KNa3Ba2Sn2O8 (P1) by DFT-PBEsol -> alloy formation enthalpy from the C2/m parent compounds K2BaSnO4 and Na2BaSnO4 10.60 meV/atom